First-principles data

Q: What does PBEsol ΔSCF on r2SCAN+rVV10 geometries give for an F atom (bonded to C; F-C 1.34 Å; one of 3 alike) of intact adsorbed hexafluoroacetylacetone (enol) on clean Mo(110) (0.89 nm⁻² coverage) (remark: its lab check passed, but had no case like this)?
A: The core-level F 1s binding energy (from the Fermi level, calibrated to one measured line) is 687.61 eV.

Q: What does RPBE ΔSCF on r2SCAN+rVV10 geometries give for an F atom (bonded to 2 Al of the surface; one of 2 alike) of reacted NF3 (split into N (on Al and Ni) and 3 × F (on Al)) on bare NiAl(110) (coverage 1.08 per nm²) (remark: its lab check passed, but had no case like this; other products may be lower)?
A: The core-level F 1s binding energy (from the Fermi level, calibrated to one measured line) is 685.04 eV.

Task: estimate the LAK ΔSCF on r2SCAN geometries result for an added F atom (bonded to 1 Ti at 1.92 Å and 1 Hf at 2.61 Å with an angle of 129°; 1.9 Å into the amorphous HfO2 from the electrode's outer plane) at F on O's site (1.9 Å into the amorphous HfO2 from the electrode's outer plane) in a stack of amorphous HfO2 between TiN(001) electrodes with 5.2 more O per nm² (remark: atoms' shifts narrowly missed their lab check; one small model of the interface; the stack has a lower, rebuilt form; the oxide's binding energies are probably too high).
Answer: core-level F 1s binding energy (from the Fermi level, calibrated to one measured line) 684.25 eV

Q: What does HSE06 ΔSCF on r2SCAN+rVV10 geometries give for a surface F atom (bonded to Hf; level with the surface's top heavy atom; one of 3 alike) of fluorinated monoclinic HfO2(-111), with 18.3 F per nm² (remark: its lab check passed, but had no case like this; the surface is metastable, as it has a lower form)?
A: The core-level F 1s binding energy (from the vacuum level, calibrated to one measured line) is 690.95 eV.

Task: estimate the r2SCAN ΔSCF on r2SCAN+rVV10 geometries result for an F atom (bonded to C; one of 6 alike) of intact adsorbed hexafluoroacetylacetone (enol) on p(2×2) asymmetric-dimer phase of clean Si0.5Ge0.5(100) (0.82 nm⁻² coverage) (remark: its lab check passed, but had no case like this; one random arrangement of the alloy).
Answer: core-level F 1s binding energy (from the vacuum level of the adsorbate-free surface, calibrated to one measured line) 692.93 eV

Q: What does RPBE ΔSCF on r2SCAN+rVV10 geometries give for an F atom (bonded to 3 Ru of the surface) of reacted SF4 (split into F3S (on Ru) and F (on Ru)) on Ru(0001) with a quarter monolayer of atomic oxygen adsorbed at hcp hollows in a (2×2) arrangement (0.99 nm⁻² coverage) (remark: its lab check passed, but had no case like this; other products may be lower)?
A: The core-level F 1s binding energy (from the Fermi level, calibrated to one measured line) is 683.04 eV.

Task: estimate the HSE06 ΔSCF on r2SCAN+rVV10 geometries result for an F atom (bonded to Si; F-Si 1.62 Å) of intact adsorbed SiF4 on a-Si3N4 with 4.3 NH2/nm² and 4.3 NH/nm² (0.86 nm⁻² coverage) (remark: its lab check passed, but had no case like this; one small patch, and a learned potential made the glass; the surface is metastable, as it has a lower form; at best metastable, as a reacted form is lower).
Answer: core-level F 1s binding energy (from the vacuum level of the adsorbate-free surface, calibrated to one measured line) 690.07 eV

Task: estimate the r2SCAN ΔSCF on r2SCAN+rVV10 geometries result for an F atom (in F5W; bonded to W; accepting an H bond from O; one of 4 alike) of the adsorbed product of the step O-H* + WF6 → O-WF5* + HF on hydroxyl-covered (0001) face of alpha-Al2O3 bearing 15.3 bridged OH groups per square nanometre (0.73 nm⁻² coverage) (remark: its lab check passed, but had no case like this; the product may have lower forms).
Answer: core-level F 1s binding energy (from the vacuum level of the adsorbate-free surface, calibrated to one measured line) 689.94 eV

Task: estimate the PBEsol ΔSCF on r2SCAN+rVV10 geometries result for a surface F atom (bonded to Al; level with the adsorbate-free surface's top heavy atom; one of 5 alike) beside reacted AlCl3 (split into AlCl2 (on Al and F) and Cl (on Al)) on AlN(0001), with three F for every four top Al atoms (coverage 1.00 per nm²) (remark: its lab check passed, but had no case like this; the slab has an unscreened polarization field; the slab's own field lowers the top's lines by roughly 0.55 eV against the substrate's; other products may be lower).
Answer: core-level F 1s binding energy (from the vacuum level of the adsorbate-free surface, calibrated to one measured line) 690.05 eV

Q: What does HSE06 ΔSCF on r2SCAN+rVV10 geometries give for an F atom (bonded to Xe, and to Ga of the surface) of intact adsorbed XeF2 on bare amorphous InGaZnO4 (coverage 0.86 per nm²) (remark: its lab check passed, but had no case like this; one small patch, and a learned potential made the glass; at best metastable, as a reacted form is lower; less sure, as electrons probably drifted into a level that the hole pulls down)?
A: The core-level F 1s binding energy (from the vacuum level of the adsorbate-free surface, calibrated to one measured line) is 691.33 eV.

Q: What does r2SCAN ΔSCF on r2SCAN+rVV10 geometries give for an F atom (bonded to Si of the surface) of reacted hexafluorobutadiene (split into C4F5 (on Ni and Si) and F (on Si)) on clean NiSi(010) slab (Miller indices referred to the Pnma cell with b shortest) (0.89 nm⁻² coverage) (remark: its lab check passed, but had no case like this; the thin slab distorts; the surface is metastable, as it has a lower form; other products may be lower)?
A: The core-level F 1s binding energy (from the Fermi level, calibrated to one measured line) is 684.97 eV.

Task: estimate the RPBE ΔSCF on r2SCAN+rVV10 geometries result for an F atom (in F5Mo; bonded to Mo) of the adsorbed product of the step MoF6 → MoF5* + F* on clean W(110) (0.88 nm⁻² coverage) (remark: its lab check passed, but had no case like this; the product may have lower forms).
Answer: core-level F 1s binding energy (from the Fermi level, calibrated to one measured line) 682.65 eV

Q: What does PBEsol ΔSCF on r2SCAN+rVV10 geometries give for an F atom (bonded to Si of the surface; one of 2 alike) of reacted ClF3 (split into ClF (with no bond to the surface) and 2 × F (on Si)) on H-terminated Si(111) (one H per top-layer Si atom) (0.87 nm⁻² coverage) (remark: other products may be lower)?
A: The core-level F 1s binding energy (from the vacuum level of the adsorbate-free surface, calibrated to one measured line) is 690.06 eV.

Task: estimate the PBEsol ΔSCF on r2SCAN+rVV10 geometries result for an F atom (in BF2; bonded to B; one of 2 alike) of reacted BF3 (split into BF2 (on O) and F (on Si)) on am-SiO2 with a surface OH concentration of 4.1 per nm² (0.69 nm⁻² coverage) (remark: its lab check passed, but had no case like this; one small patch, and a learned potential made the glass; the surface is metastable, as it has a lower form; other products may be lower).
Answer: core-level F 1s binding energy (from the vacuum level of the adsorbate-free surface, calibrated to one measured line) 693.06 eV

Q: What does PBEsol ΔSCF on r2SCAN+rVV10 geometries give for an F atom (in F5Mo; bonded to Mo) of reacted MoF6 (split into F5Mo (on Co) and F (on Co)) on clean Co(0001) (1.19 nm⁻² coverage) (remark: its lab check passed, but had no case like this; other products may be lower)?
A: The core-level F 1s binding energy (from the Fermi level, calibrated to one measured line) is 683.70 eV.

Q: What does r2SCAN ΔSCF on r2SCAN+rVV10 geometries give for an F atom (in C4F6; bonded to C, and to Ta of the surface; one of 2 alike) of reacted octafluorocyclobutane (split into C4F6 (on Ta) and 2 × F (on Ta)) on distorted cubic TaN(100) without adsorbates (0.65 nm⁻² coverage) (remark: its lab check passed, but had no case like this; the thin slab distorts; the surface is metastable, as it has a lower form; the slab is probably too thin, so it may be 0.4 eV off; other products may be lower)?
A: The core-level F 1s binding energy (from the Fermi level, calibrated to one measured line) is 688.51 eV.

Task: estimate the r2SCAN ΔSCF on r2SCAN+rVV10 geometries result for an F atom (bonded to C; one of 3 alike) of intact adsorbed CF3COOH on Ir(111)-(2×2) with 0.25 ML of O in fcc sites (0.98 nm⁻² coverage) (remark: its lab check passed, but had no case like this; at best metastable, as a reacted form is lower; a bond of the surface opens).
Answer: core-level F 1s binding energy (from the Fermi level, calibrated to one measured line) 687.01 eV

Q: What does HSE06 ΔSCF give for an added F atom (bonded to 2 Al at 1.74 to 1.80 Å with an angle of 105°; 1.1 Å into the amorphous Al2O3 from the interface) at an O vacancy with added F (charge -1; 1.1 Å into the amorphous Al2O3 from the interface) in a stack of non-crystalline Al2O3 layer over a non-crystalline SiO2 underlayer (remark: atoms' shifts narrowly missed their lab check; one small model of the interface; atoms move off their sites)?
A: The core-level F 1s binding energy (from the valence band maximum of amorphous Al2O3, calibrated to one measured line) is 682.92 eV.

Task: estimate the PBEsol ΔSCF on r2SCAN+rVV10 geometries result for an F atom (bonded to W; one of 6 alike) of gaseous tungsten hexafluoride (WF6) (molecule in vacuo) (remark: its lab check passed, but lacked some of these elements).
Answer: core-level F 1s binding energy (from the vacuum level, calibrated to one measured line) 693.34 eV and core-level F 1s binding-energy shift (relative to F bonded to H in gaseous HF) -0.97 eV

Q: What does r2SCAN ΔSCF on r2SCAN+rVV10 geometries give for an F atom (bonded to Mo; F-Mo 1.87 Å) of intact adsorbed MoF6 on clean Rh(111) (1.01 nm⁻² coverage) (remark: its lab check passed, but had no case like this; a charge-transfer final state, so the main line may lie higher)?
A: The core-level F 1s binding energy (from the Fermi level, calibrated to one measured line) is 682.81 eV.

Q: What does HSE06 ΔSCF give for an added F atom (bonded to 2 Al at 1.83 to 1.98 Å with an angle of 134°; 0.1 Å into the amorphous Al2O3 from the interface) at an O vacancy with added 2 F (charge 0; 0.5 Å into the amorphous Al2O3 from the interface) in a stack of non-crystalline Al2O3 layer over a non-crystalline InGaZnO4 underlayer (remark: atoms' shifts narrowly missed their lab check; one small model of the interface; includes a wider rearrangement of the stack; atoms move off their sites)?
A: The core-level F 1s binding energy (from the valence band maximum of amorphous InGaZnO4, calibrated to one measured line) is 683.08 eV.

Task: estimate the PBEsol ΔSCF on r2SCAN+rVV10 geometries result for an F atom (bonded to Ti of the surface; accepting an H bond from O) of reacted NF3 (split into F2N (on Ti) and F (on Ti)) on TiN(111) slab capped by a complete O plane in place of the next N plane, with one O–H bond per three capping O atoms (1.08 nm⁻² coverage) (remark: its lab check passed, but had no case like this; an idealized termination; other products may be lower).
Answer: core-level F 1s binding energy (from the Fermi level, calibrated to one measured line) 684.53 eV

Q: What does PBEsol ΔSCF on r2SCAN+rVV10 geometries give for an F atom (bonded to C; F-C 1.37 Å; one of 4 alike) of intact adsorbed hexafluorobutadiene on (111)-oriented CoSi2 with a bare surface ending in the atomic planes Si, Co, Si (0.91 nm⁻² coverage) (remark: its lab check passed, but had no case like this; at best metastable, as a reacted form is lower)?
A: The core-level F 1s binding energy (from the Fermi level, calibrated to one measured line) is 685.94 eV.

Q: What does RPBE ΔSCF on r2SCAN+rVV10 geometries give for an F atom (bonded to Si) of gaseous fluorotrimethylsilane (SiMe3F) (molecule in vacuo)?
A: The core-level F 1s binding energy (from the vacuum level, calibrated to one measured line) is 691.72 eV and the core-level F 1s binding-energy shift (relative to F bonded to H in gaseous HF) is -2.59 eV.